Simulation summary

compound	system	theory	remark	axial hyperfine parameter b of ⁹¹Zr (defined by A∥ = a + 2b) [MHz]
monoclinic zirconium oxide	Ge-for-Zr substitution complexed with an O vacancy, charge -1, spin 1/2, on the O site with 3 Zr at a mean 2.09 Å, about C1 symmetry, nucleus: Zr with 6 O at 2.03 to 2.19 Å, 3.5 Å from the atom with the most spin	HSE06	the isotropic part lacks core polarization	-4.74